| Compound | Space group | Theory | Result |
|---|---|---|---|
| trigonal Cs3BaGe2Br9 | P-3m1, trigonal | r²SCAN+rVV10 | EFG Vzz (Ba) -3.73 ×10²¹ V/m²; Ba-site field-gradient asymmetry parameter 0.00; Ba quadrupolar coupling constant CQ (absolute value) 21.3 MHz; highest-frequency Ba NQR line 10.6 MHz; EFG Vzz (Ge) -0.094 ×10²¹ V/m²; Ge-site field-gradient asymmetry parameter 0.00 |
| tetragonal CaNi4SbAs2 | P4/mmm, tetragonal | r²SCAN | EFG Vzz (Ca) -0.98 ×10²¹ V/m²; Ca-site field-gradient asymmetry parameter 0.00; Ca quadrupolar coupling constant CQ (absolute value) 0.964 MHz; highest-frequency Ca NQR line 0.207 MHz; EFG Vzz (Ni) -2.68 ×10²¹ V/m²; Ni-site field-gradient asymmetry parameter 0.24 |
| monoclinic Sr2Ag2Ge | C2/c, monoclinic | r²SCAN | EFG Vzz (Ge) 3.44 ×10²¹ V/m²; Ge-site field-gradient asymmetry parameter 0.72; Ge quadrupolar coupling constant CQ (absolute value) 16.3 MHz; highest-frequency Ge NQR line 2.60 MHz |
| rhombohedral Ag6InGa8 | R-3, rhombohedral | r²SCAN | EFG Vzz (Ag) 2.65 ×10²¹ V/m²; Ag-site field-gradient asymmetry parameter 0.73; EFG Vzz (In) 20.9 ×10²¹ V/m²; In-site field-gradient asymmetry parameter 0.00; In quadrupolar coupling constant CQ (absolute value) 390 MHz; highest-frequency In NQR line 64.9 MHz |
| monoclinic SrCaLaSbO6 | Pc, monoclinic | r²SCAN | EFG Vzz (Sb) -1.77 ×10²¹ V/m²; Sb-site field-gradient asymmetry parameter 0.65; Sb quadrupolar coupling constant CQ (absolute value) 23.2 MHz; highest-frequency Sb NQR line 6.50 MHz |
| Cs2TlF5 | C2/m | r²SCAN | EFG Vzz (Tl) -10.1 ×10²¹ V/m²; Tl-site field-gradient asymmetry parameter 0.74 |
| rhombohedral RbRhSeS | R3m, rhombohedral | r²SCAN | EFG Vzz (Rb) -7.96 ×10²¹ V/m²; Rb-site field-gradient asymmetry parameter 0.00; Rb quadrupolar coupling constant CQ (absolute value) 25.7 MHz; highest-frequency Rb NQR line 12.9 MHz; EFG Vzz (Rh) 1.28 ×10²¹ V/m²; Rh-site field-gradient asymmetry parameter 0.00 |
| Sr2YVO6 | C2/m | r²SCAN | EFG Vzz (V) 0.41 ×10²¹ V/m²; V-site field-gradient asymmetry parameter 0.33; V quadrupolar coupling constant CQ (absolute value) 0.520 MHz; highest-frequency V NQR line 0.110 MHz |